With r²SCAN, we obtain for B2PSb (R3m) (+4.5% equibiaxial strain in (0001), other strain components zero) a mean nearest-neighbour distance of 2.083 Å, a minimum first-shell coordination distance d_min of P of 1.951 Å and a maximum distance from P to its first-shell neighbors of 2.182 Å.
Calculations on ZnAlPS (R3m) (+2% biaxial strain in the (10-10) plane, other dimensions held) with r²SCAN yield a mean nearest-neighbour distance of 2.349 Å, a minimum first-shell coordination distance d_min of S of 2.335 Å and a maximum distance from S to its first-shell neighbors of 2.422 Å.
Calculations on calcium tin selenide (Ca2SnSe3) (P-3m1) (in the Ca2SnS3 lattice) with r²SCAN yield a mean nearest-neighbour distance of 2.871 Å and an average nearest-neighbor distance at the 6-coordinate Se site of 2.882 Å.
With GGA-PBEsol, we obtain for lanthanum aluminum fluoride (LaAlF6) (R-3) a mean nearest-neighbour distance of 1.878 Å and an average nearest-neighbor distance at the 6-coordinate Al site of 1.815 Å.
Calculations on Ti6InSn (P-6m2) (on the lattice of Ti6InGe) with r²SCAN yield a mean nearest-neighbour distance of 2.869 Å and an average nearest-neighbor distance at the 12-coordinate Sn site of 2.886 Å.
With r²SCAN, we obtain for K3HCl2 (P-3m1) (on the lattice of Rb3HCl2) a mean nearest-neighbour distance of 3.204 Å and an average nearest-neighbor distance at the 6-coordinate K site of 3.221 Å.
With r²SCAN, we obtain for hexagonal ZnSe (+2% equibiaxial strain in (11-20), other strain components zero) a mean nearest-neighbour distance of 2.480 Å, a minimum first-shell coordination distance d_min of Se of 2.480 Å and a maximum distance from Se to its first-shell neighbors of 2.497 Å.
With GGA-PBEsol, we obtain for cesium potassium sulfide (CsKS) (R-3m) (in the CsRbS lattice) a mean nearest-neighbour distance of 3.244 Å and an average nearest-neighbor distance at the 4-coordinate K site of 3.304 Å.
Calculations on intermetallic MgScAg2 (Fm-3m) (in the MgScCu2 lattice) with r²SCAN yield a mean nearest-neighbour distance of 2.748 Å and an average nearest-neighbor distance at the 8-coordinate Ag site of 2.748 Å.
With r²SCAN, we obtain for ZnTiN2 (I-42d) (+4.5% biaxial strain in the (001) plane, other dimensions held) a mean nearest-neighbour distance of 2.004 Å, a minimum first-shell coordination distance d_min of Ti of 1.962 Å and a maximum distance from Ti to its first-shell neighbors of 1.962 Å.
Calculations on NaAlAsH (P6_3mc) (in the NaAlPH lattice) with HSE yield a mean nearest-neighbour distance of 2.020 Å and an average nearest-neighbor distance at the 3-coordinate As site of 2.396 Å.
With HSE, we obtain for ZrSiO4 (F-43m) (in the TiSiO4 lattice) a mean nearest-neighbour distance of 1.603 Å and an average nearest-neighbor distance at the 4-coordinate Zr site of 1.855 Å.
With r²SCAN, we obtain for intermetallic NiRu2 (P-3m1) (in the NiCu2 lattice) a mean nearest-neighbour distance of 2.481 Å and an average nearest-neighbor distance at the 12-coordinate Ru site of 2.503 Å.
With r2SCAN+rVV10, we obtain for NiS2 (P-3m1) (on the lattice of NiSe2) a mean nearest-neighbour distance of 2.322 Å and an average nearest-neighbor distance at the 3-coordinate S site of 2.322 Å.
Calculations on Ca3WO6 (C2/m) (+3% uniaxial strain along [100], other dimensions held) with r²SCAN yield a mean nearest-neighbour distance of 2.047 Å, a minimum first-shell coordination distance d_min of O of 1.931 Å and a maximum distance from O to its first-shell neighbors of 1.932 Å.
Calculations on potassium silver antimonide (K2AgSb) (Cmcm) ([100] axis strained by -2.25%, remaining dimensions unchanged) with r²SCAN yield a mean nearest-neighbour distance of 3.105 Å, a minimum first-shell coordination distance d_min of Sb of 2.702 Å and a maximum distance from Sb to its first-shell neighbors of 2.702 Å.